Simulation summary

bare TiN(100), MoO2Cl2 adsorbed on a full inhibitor layer of methanethiol (bound by MeSH → CH3S* + ½ H2; 6.2 per nm²), 1.78 nm² cell by optB88-vdW//r²SCAN+rVV10 (remark: not checked against measurements; it binds more strongly between the inhibitors; its electronic state is in doubt) → molecular adsorption energy (negative if bound) -0.61 eV
(001)-oriented monoclinic HfO2 with an aminated surface of 3.8 NH2 bridges and 3.8 OH bridges per nm², MoO2Cl2 adsorbed, 1.06 nm² supercell by HSE06-D3(BJ)//r²SCAN+rVV10 (remark: not checked against measurements; the slab has a lower form) → molecular adsorption energy (negative if bound) -2.14 eV